C-type Y2O3, Hf–Si defect pair (Hf_Y–Si_Y), charge -1, C1 symmetry, atom: the defect's Si, with 2 O as neighbours
functional: r2SCAN
bond angle θ(O-Si-O): 109 deg